DFT results

bare Pt(111), Ru atom (bonded to 4 O) of intact adsorbed RuO4, coverage 0.94 per nm²
functional: RPBE ΔSCF on r2SCAN+rVV10 geometries
remark: its lab check passed, but had no case like this; its calibration, in a metal, may not carry over; less sure for a transition metal in a compound
Ru 3d5/2 core-level binding energy (CLBE, Fermi-level reference, aligned to one measured peak): 282.64 eV

bare Ru(0001), surface Ru atom (bonded to 9 Ru, and to 2 C and Hf of the adsorbate; 0.1 Å above the adsorbate-free surface's top heavy atom) beside intact adsorbed HfCp2Me2, coverage 0.99 per nm²
functional: PBEsol ΔSCF on r2SCAN+rVV10 geometries
remark: its lab check passed, but had no case like this; partly dissociated, with a bond stretched by over 18%
Ru 3d5/2 core-level binding energy (CLBE, Fermi-level reference, aligned to one measured peak): 279.77 eV
ΔBE(Ru 3d5/2) vs. the substrate peak: -0.22 eV